Simulation summary

We ran LDA on monoclinic cadmium metastannate (C2/m) (biaxial ε∥ = +2%, (010) plane) (remark: doubtful) and found that its orientationally averaged effective hole mass (harmonic average) is 2.801 m_e. We ran PBE+D3(BJ) on trigonal hafnium(IV) telluride (P-3m1) ((0001)-plane biaxial strain: +3.6%, cell clamped out of plane) and found that its N(E) within ~0.2 eV of EF is 0.229 states/eV per atom, its Fermi-surface average of vF is 3.952 10⁵ m/s, its total energy per atom referenced to zero strain is 19.49 meV/atom and its direction-averaged in-plane stress σip (positive for tension) is 2.883 GPa.